Simulation summary

- Cs2Al2As2S (C2/m), at 4 GPa: r2SCAN average volume per atom 27 A^3/atom
- Mg4SnSe2Te3 (R3m): HISS+SOC calculated band gap E$_g$ 0.4 eV
- S2 Ta3 (I4/mmm): HSE06 calculated band gap E$_g$ 0.0 eV
- Cs1 Rb1 Sb2 Zn2 (P-3m1): HSE06 calculated min. direct gap 1.173 eV, hole effective mass (harmonic mean over directions) 0.139 m_e
- ordered Mo$_{0.625}$W$_{0.375}$ (P4/mmm), lattice parameters set to Ta$_5$W$_3$ values: r2SCAN nearest-neighbor distance averaged over all atoms 2.809 Å, mean first-shell distance at the Mo site 2.975 Å
- Hf1 O4 Zn2 (Fd-3m): PET-MAD-S 1.6 (machine-learned potential) Voigt–Reuss–Hill shear modulus 52.47 GPa, Hill-averaged Young's modulus 142.7 GPa, stiffness matrix element C11 206.0 GPa, stiffness matrix element C12 151.2 GPa, stiffness matrix element C44 80.93 GPa, Hill-averaged Poisson ratio 0.360
- alpha-SnS (Pnma), -3% biaxial strain in the (001) plane: r2SCAN min. optical phonon freq. at Γ (imag. as negative) 41.97 cm^-1
- ordered Li$_2$S$_{0.5}$Se$_{0.5}$ (R-3m): HSE06 calculated band gap E$_g$ 3.9 eV